AM05 predicts that orthorhombic perovskite BaTiO$_{3}$ (+3% uniaxial strain along [010], other dimensions held) has a strain energy E$_{s}$ of 7.809 meV atom⁻¹ and a uniaxial tensile stress (negative in compression) of 6.130 GPa.
rigid-ion Morse (force field) predicts that MnTiO$_{3}$-II (-1.5% biaxial strain in the (0001) plane) has a strain energy E$_{s}$ of 5.687 meV atom⁻¹ and a mean in-plane stress (negative in compression) of -5.708 GPa.
EAM (force field) gives Fe$_{7}$Ni in Im$\bar{3}$m, no. 229 (+1.6% biaxial strain in the (111) plane) a strain energy E$_{s}$ of 7.537 meV atom⁻¹ and a mean in-plane stress (negative in compression) of 6.370 GPa.
PBE predicts that a two-dimensional (2D) nanosheet of ZrSnSSe$_{3}$ (+1.2% uniaxial strain along a shortest lattice vector) has a strain energy E$_{s}$ of 0.988 meV atom⁻¹ and a uniaxial membrane stress (negative in compression) of 0.636 N/m.
SevenNet-l3i5 (machine-learned potential) predicts that Al$_{2}$CTe in R3m, no. 160 (-2% uniaxial strain along [1-100]) has a strain energy E$_{s}$ of 2.549 meV atom⁻¹ and a uniaxial tensile stress (negative in compression) of -2.178 GPa.
r²SCAN gives WMo$_{2}$Si$_{6}$ in C222, no. 21 (-2.4% uniaxial strain along [001], other dimensions held) a strain energy E$_{s}$ of 11.69 meV atom⁻¹ and a uniaxial tensile stress (negative in compression) of -11.97 GPa.
Stillinger-Weber (force field) predicts that ordered Cd$_{0.2}$Hg$_{0.2}$Zn$_{0.6}$S in R3m, no. 160 (-1.6% biaxial strain in the (0001) plane) has a strain energy E$_{s}$ of 4.805 meV atom⁻¹ and a mean in-plane stress (negative in compression) of -2.142 GPa.
PET-MAD-S 1.6 (machine-learned potential) predicts that a sheet of C (+2.25% uniaxial strain in its plane, at right angles to a shortest lattice vector) has a strain energy E$_{s}$ of 11.66 meV atom⁻¹ and a uniaxial membrane stress (negative in compression) of 6.308 N/m.
PET-OMat-S+D3(BJ) (machine-learned potential) gives ordered Hf$_{0.5}$Zr$_{0.25}$Ti$_{0.25}$S$_{2}$ in P2/m, no. 10 (+1.5% uniaxial strain along [010]) a strain energy E$_{s}$ of 1.845 meV atom⁻¹ and a uniaxial tensile stress (negative in compression) of 1.895 GPa.
PBEsol gives Ag$_{4}$VO$_{4}$ in I$\bar{4}$, no. 82 (+0.5% biaxial strain in the (100) plane) a strain energy E$_{s}$ of 0.133 meV atom⁻¹ and a mean in-plane stress (negative in compression) of 0.458 GPa.
SevenNet-l3i5+D3(BJ) (machine-learned potential) gives Cs$_{3}$BrI$_{2}$ in C2/m, no. 12 (+3% biaxial strain in the (010) plane, other dimensions held) a strain energy E$_{s}$ of 6.524 meV atom⁻¹ and a mean in-plane stress (negative in compression) of 0.685 GPa.
PET-OMat-S (machine-learned potential) gives Al$_{7}$PAs$_{6}$ in Imm2, no. 44 (+1% biaxial strain in the (001) plane, other dimensions held) a strain energy E$_{s}$ of 2.232 meV atom⁻¹ and a mean in-plane stress (negative in compression) of 1.508 GPa.
MACE-MPA-0 (machine-learned potential) predicts that ordered In$_{0.5}$Ga$_{0.5}$As$_{0.5}$Sb$_{0.5}$ in P3m1, no. 156 (-3.6% biaxial strain in the (0001) plane, other dimensions held) has a strain energy E$_{s}$ of 27.37 meV atom⁻¹ and a mean in-plane stress (negative in compression) of -4.289 GPa.
PET-OMAD-S (machine-learned potential) gives B1 NaH (-0.75% biaxial strain in the (001) plane) a strain energy E$_{s}$ of 0.255 meV atom⁻¹ and a mean in-plane stress (negative in compression) of -0.397 GPa.
PET-OMAD-S (machine-learned potential) gives ordered Hf$_{0.5}$Zr$_{0.5}$SiO$_{4}$ in C222, no. 21 (-1% uniaxial strain along [100]) a strain energy E$_{s}$ of 0.688 meV atom⁻¹ and a uniaxial tensile stress (negative in compression) of -1.914 GPa.
rigid-ion Morse (force field) gives ScAlO$_{3}$ in C2/m, no. 12 (-0.75% uniaxial strain along [100]) a strain energy E$_{s}$ of 0.382 meV atom⁻¹ and a uniaxial tensile stress (negative in compression) of -1.498 GPa.